First-principles data

Crystal; Symmetry; System; Functional; Density of states within about 0.4 eV of the Fermi level [states/eV per atom]
Ti5O; #15; neutral vacant titanium site (site 2 of 3), 36-atom cell; HSE06; 0.499